Computed values

MoSSe (space group P-6m2, #187)
functional: PBE+D3(BJ)
volume: 18.4 Å³ per atom

W2MoSe6, 2D sheet
functional: DFT (PBE)
valence band maximum below the vacuum level: 5.14 eV

TiZr2Al (space group R-3m), +1.6% uniaxial strain along [11-20], other dimensions held
functional: DFT (PBE)
average nearest-neighbor distance: 2.940 Å
shortest Al–neighbor distance in the first coordination shell: 2.959 Å
distance from aluminum to the furthest atom in its first coordination sphere: 2.986 Å

SrNi2P4 (space group Fddd, #70)
functional: DFT (PBE)
ΔHf: -0.66 eV per atom

Cs3CuF5 (space group P4/mbm, #127)
functional: PET-OMat-S (machine-learned potential)
volume: 23.7 Å³ per atom

WMoSe3Te (space group P3m1)
functional: DFT (LDA)
computed E_gap: 0.60 eV

Zr2Nb3C2N3 (space group Cm), +4.5% uniaxial strain along [100], other dimensions held
functional: DFT (PBE)
remark: doubtful: it includes the strain energy of another functional's geometry
energy relative to the unstrained structure: 3.045 meV per atom

YSc2Al2N5 (space group R3m, #160)
functional: DFT (PBE)
remark: doubtful: it includes the strain energy of another functional's geometry
ΔHf: -1.69 eV per atom